First-principles data

Task: estimate the TASK on r2SCAN geometries result for cubic SrTiO$_3$ (Pm-3m) with W/(W+Ti) = 6.25% (1.0×10²¹ cm⁻³) (without spin-orbit coupling, periodic arrangement of neutral dopant atoms, undoped bulk r2SCAN cell dimensions) (remark: the same calculation in HSE06 missed its lab check).
Answer: electron effective mass from the plasma frequency (undoped host, rigid bands, same n) 0.803 m_0 and unscreened plasma energy of the undoped host in the rigid-band approximation at the same electron concentration 1.90 eV